{"compound": "Y3MgN", "space_group": "Pm-3m", "method": "DFT (r2SCAN)", "net magnetic moment μ [Bohr magnetons per atom]": 0.0}
{"compound": "CsDyCdSe3", "space_group": "No. 63", "method": "r2SCAN+rVV10", "remark": "4f moments left out", "net magnetic moment μ [Bohr magnetons per atom]": 0.0}
{"compound": "Zr2NbAlB8", "space_group": "P6/mmm", "method": "DFT (r2SCAN)", "net magnetic moment μ [Bohr magnetons per atom]": 0.0}
{"compound": "V4MoMn", "space_group": "P4/mmm", "method": "DFT (r2SCAN)", "net magnetic moment μ [Bohr magnetons per atom]": 0.0}
{"compound": "W5MnB18", "space_group": "No. 156", "method": "DFT (LDA)", "net magnetic moment μ [Bohr magnetons per atom]": 0.0}
{"compound": "Cu3AsSe2S2", "space_group": "No. 5", "method": "DFT (r2SCAN)", "net magnetic moment μ [Bohr magnetons per atom]": 0.0}
{"compound": "Ag3TaS4", "space_group": "No. 215", "method": "r2SCAN+rVV10", "net magnetic moment μ [Bohr magnetons per atom]": 0.0}
{"compound": "Ti4TaIr", "space_group": "No. 123", "method": "DFT (r2SCAN)", "net magnetic moment μ [Bohr magnetons per atom]": 0.0}